Simulation summary

According to HSE06 ΔSCF on r2SCAN geometries, a gallium-for-aluminum substitution complexed with an yttrium-for-aluminum substitution (Ga_Al–Y_Al) in α-Al2O3 [R-3c, #167] (charge -2, atom: Y with 6 O at 2.15 to 2.21 Å and 1 Ga at 2.60 Å, part of the defect) (remark: such values missed their lab check, which had only other elements) has an Y 3d binding energy minus that of yttrium substituting for aluminum in charge state 0 of -2.86 eV.